Calculated properties

Sc6Al2CN in Fm-3m, no. 225, neutral Sc antisite on the Al site, 40-atom supercell, referenced to the pure elements / DFT (r2SCAN) / formation energy: 3.41 eV